PW6B95-D3(BJ)//ωB97X-D3(BJ) run on pre-reactive complex for the protonolysis reaction RhF6 + HCOOH → Rh(HCOO)F5 + HF in the gas phase, quartet PES (remark: not checked against measurements) finished: relative enthalpy ΔH at 298 K (isolated reactants taken as zero) = -77.3 kJ/mol
r2SCAN run on amorphous In-Zn oxide (In:Zn = 2:1), In atom (bonded to 6 O; 3.32 Å from the defect) at interstitial H (charge -1; as H on metal; nearest metals Zn at 2.0 Å, In at 2.0 Å, Zn at 2.0 Å, Zn at 2.3 Å and Zn at 3.1 Å) (remark: such values missed their lab check, which had only other elements; a learned potential made the glass; it may ionize in a larger cell; usually not the lowest form at this charge) finished: C_Q (e²qQ/h) of ¹¹⁵In = -104 MHz, quadrupolar asymmetry = 0.68
HSE06 run on theta-Al2O3, nitrogen substituting for oxygen (N_O), 3-fold Al-coordinated O site, mean distance 1.79 Å, total magnetic moment 1 μB for q = 0 and 0 μB for q = -1, metastable configuration for q = -1 finished: generalized coordinate change ΔQ, charge states 0/-1 = 1.34 amu^½ Å, maximum displacement of any atom between the q = 0 and q = -1 geometries = 0.15 Å
PBEsol run on α-cristobalite SiO2(101) slab bearing 4.9 single silanols (≡Si-OH) per square nanometer of surface, band of the Ru-C stretch of CH bonded to two C and Ru (one mode per cell) at the reacting site before the step O-Ru(C5H5)* + H2O + H2O → O-Ru(OH)* + CpH + H2O (earlier: RuCp2 binds at O-H and loses Cp as CpH), supercell cross-section 1.6 nm² (remark: not checked against measurements; less sure, as it couples to atoms that were held) finished: integrated IR absorption intensity per cell, polarised along the surface normal = 0.1 km/mol
r2SCAN on HSE06 geometries run on 3C-SiC (F-43m), manganese substituting for silicon (Mn_Si), 3C polytype, charge -2, spin 5/2, about Td symmetry, nucleus: Si with 4 C at 1.82 to 1.90 Å, 3.08 Å from the atom with the most spin, mean of 12 alike (remark: the isotropic part lacks core polarization) finished: ²⁹Si isotropic hyperfine coupling constant = -5.40 MHz, ²⁹Si dipolar hyperfine coupling T (A∥ = a_iso + 2T) = -0.36 MHz
ωB97M-V//ωB97X-D3(BJ) run on gas-phase abstraction Rh(EtCp)(cod) + H → Rh(cyclo[C(CHCH3)CHCHCHCH])(cod) + H2, cod: 1,5-cyclooctadiene (remark: this method missed its lab check on activation energies) finished: activation enthalpy at 298 K relative to the separated reactants on the doublet surface = 16.3 kJ/mol
r2SCAN + Kubo-Greenwood on PBEsol geometries run on cubic NiAl (Pm-3m), random distribution of Ta on the Al sublattice, 24% of Al sites or 11.8 defects per 100 total sites, initial magnetic moments parallel, no phonons, isotropic average (remark: this functional tends to overestimate metals' moments) finished: residual resistivity ρ_↑ of the spin channel parallel to the initial magnetic moments = 220 μΩ-cm, residual electrical resistivity of the down-spin subband alone (initial moments taken as spin up) = 210 μΩ-cm
ωB97M-V/SMD//B3LYP-D4 run on the aqueous cleavage of the Si-N bond of SiF3-N(CH3)2 (a cluster model of SiCN) by water (helped by H3PO4), 3 further explicit waters, etchant at 1 mol/L, associative path (remark: this method missed its lab check) finished: free energy of adduct intermediate IM3 with respect to the isolated reactants at 25 °C = -53.8 kJ/mol, G_rel of the product complex (25 °C, reference: infinitely separated reactants) = -95.8 kJ/mol
HSE06 run on monoclinic HfO2 (P21/c), hydrogen-titanium pair (H_i–Ti_Hf), total magnetic moment 1 μB for q = 0 and 0 μB for q = -1, metastable configuration at q = 0 (remark: one charge is never the lowest (negative U); a lower electronic state was found; one vibration describes it poorly; such barriers missed their lab check, and real ones can be far lower) finished: classical electron capture barrier at charge 0 from the configuration coordinate diagram = 0.86 eV, Marcus barrier height for electron trapping at the defect with charge 0 = 0.18 eV
HSE06 on r2SCAN geometries run on amorphous Ga-Zn oxide (Ga:Zn = 5:1), O atom (bonded to 3 Ga; 3.05 Å from the defect) at interstitial H (charge +1; as a hydroxyl; nearest metals Ga at 2.3 Å, Ga at 2.3 Å, Ga at 2.5 Å, Ga at 3.3 Å and Ga at 3.3 Å) (remark: such values missed their lab check; a learned potential made the glass) finished: electric quadrupole coupling constant C_Q of the O-17 nucleus = 4.98 MHz
HSE06 run on GaP, vacancy-sulfur pair (V_Ga–S_P), charge 0, spin 1, about C3v symmetry, nucleus: Ga with 4 P at 2.36 Å, 4.59 Å from the atom with the most spin, mean of 6 alike finished: N↑ − N↓ in the atom's Voronoi cell = -0.001 electrons, site-projected net spin of s character (PAW sphere) = -0.001 electrons, p contribution to the site's PAW-sphere spin magnetisation = -0.002 electrons, integrated d spin density inside the atomic PAW sphere = 0.001 electrons
RPBE//rev-vdW-DF2 run on reaction Ru(tmm)(CO)3(g) + 4 O3(g) → Ru(s) + 5 CO2(g) + 2 CO(g) + 3 H2O(g), tmm: trimethylenemethane (remark: this method missed its lab check, putting depositions too far uphill) finished: electronic energy of reaction = -29.52 eV, Gibbs free energy of reaction at 200 °C and 1 bar partial pressure of each gas = -32.70 eV, Gibbs free energy of reaction at 300 °C and 1 bar partial pressure of each gas = -33.39 eV, Gibbs free energy of reaction at 400 °C and 1 bar partial pressure of each gas = -34.06 eV
optB86b-vdW run on a bilayer of boron phosphide on WSSe (S-W-Se from the bottom) in AbA Ac stacking, sites lettered from the bottom, anions in capitals, strained to a common lattice (remark: not checked against measurements) finished: electrostatic potential of the top vacuum region relative to the bottom one = 791.5 mV
r2SCAN+rVV10 run on β-Si3N4(0001) with 6.0 NH2 and 6.0 NH per nm², band of the wag of CH2 bonded to two C (mixed with the C-C stretch of CH2 bonded to two C; C-C stretch of CH bonded to two C and Ru; the lower in wavenumber of 2 such; one mode per cell) at the reacting site after the step Ru(chd)(CO)3 → Ru(chd)(CO)2* + CO (chd = 1,3-cyclohexadiene), 1.5 nm² cell (remark: such values missed their lab check in r2SCAN+rVV10; the product may have lower forms) finished: vibrational frequency in the harmonic approximation = 1268 1/cm
r2SCAN ΔSCF on r2SCAN+rVV10 geometries run on bare Ir(111), Cl atom (in Cl3W; bonded to W) of the adsorbed product of the step WCl4* → WCl3* + Cl* (earlier: WCl5 dissociates at its bond to Cl), coverage 0.98 per nm² (remark: its lab check passed, but had no case like this; the product may have lower forms; a charge-transfer final state, so the main line may lie higher) finished: Cl 2p3/2 core-level binding energy (CLBE, Fermi-level reference, aligned to one measured peak) = 197.72 eV
PBE0-D3(BJ)//ωB97X-D3(BJ) run on the reactant complex of the gas-phase protolysis Sn(OH)Cl + H2O → Sn(OH)2 + HCl, singlet (remark: not checked against measurements) finished: relative enthalpy ΔH at 298 K (isolated reactants taken as zero) = -52.8 kJ/mol